Simulation summary

Task: estimate the r2SCAN+rVV10 result for trigonal BiAl3O6 (P-3).
Answer: B0 72 GPa

Task: estimate the r2SCAN meta-GGA result for tetragonal ordered Ba0.5Sr0.5O (P4/mmm).
Answer: B0 81 GPa